First-principles data

Within r2SCAN, monoclinic Ba$_{2}$Co$_{5}$P$_{4}$ (C2/m) is found to have a volume per atom of 16.6 Å³/atom. Ba3Ga2Sn7 (P2/m) was studied in r2SCAN, where its volume per atom equals 30.6 Å³/atom. YScSn (P4/nmm) was studied in r2SCAN, where its volume per atom equals 26.5 Å³/atom. Within r2SCAN, orthorhombic Sc$_{3}$Cu (Immm) is found to have a volume per atom of 20.8 Å³/atom. Within r2SCAN, monoclinic Sc$_{6}$CuZn$_{3}$ (P2$_{1}$/m) is found to have a volume per atom of 19.4 Å³/atom. Within r2SCAN, orthorhombic ScMnPt$_{2}$ (Pmmm) is found to have a volume per atom of 16.3 Å³/atom. Within r2SCAN, monoclinic Fe$_{5}$Al (C2/m) is found to have a volume per atom of 12.0 Å³/atom. Within r²SCAN+U, monoclinic Ca$_{2}$FeTa$_{2}$O$_{8}$ (C2/c) is found to have a volume per atom of 12.5 Å³/atom.